Computed values

According to HSE06@PBE, HfZrO4 in Pmmn has a calculated smallest direct gap of 6.213 eV.